Simulation summary

DFT-r2SCAN predicts that ZnHf6N3 (P21/m, monoclinic) has a DOS(EF) of 0.44 per eV per atom.